Calculated properties

- wurtzite zinc oxide (space group P6$_{3}$mc, no. 186), Cu$_\text{Zn}$-H$_\text{i}$ complex, charge +1, spin 1/2, about Cs symmetry, nucleus: Zn with 4 O at 1.96 to 1.98 Å, 3.37 Å from the atom with the most spin, mean of 2 alike: DD-PBE0 on HSE06 geometries (remark: the isotropic part lacks core polarization) isotropic part of the zinc-67 hyperfine coupling -1.70 MHz, ⁶⁷Zn dipolar hyperfine coupling T (A∥ = a$_{iso}$ + 2T) 0.24 MHz